First-principles data

* Ru2Cu3 [P-3m1]: r²SCAN enthalpy of formation 0.06 eV/atom